{"compound": "(Zn, Nb) co-doped CaTiO3 perovskite (1 Zn and 2 Nb on Ti sites per 8 f.u.)", "system": "lowest-energy config. found, stress = 0, SG P1, pseudocubic a ≤ b ≤ c, single domain, 0 K, const. strain", "method": "PBEsol", "remark": "the same calculation in r2SCAN+rVV10 missed its lab check; the cell is polar, so this may be a frozen ferroelectric's response; r2SCAN+rVV10 overestimates undoped CaTiO3's permittivity", "permittivity between fields of ±1 MV/cm (along b)": 157, "polarization induced by 1 MV/cm (along b, in the stiffer sense) [μC/cm²]": 12.26, "energy density stored at 1 MV/cm (along b, in the stiffer sense) [J/cm³]": 4.66, "polarization induced by 1 MV/cm (along b, in the softer sense) [μC/cm²]": 15.36, "energy density stored at 1 MV/cm (along b, in the softer sense) [J/cm³]": 4.33}